At the PBEsol level, monoclinic CoMnAs₂P₂ (P2/m) ((1,1) superlattice) shows a mean interatomic distance between arsenic and its 4 nearest neighbouring atoms of 2.338 Å and a mean interatomic distance between phosphorus and its 4 nearest neighbouring atoms of 2.311 Å.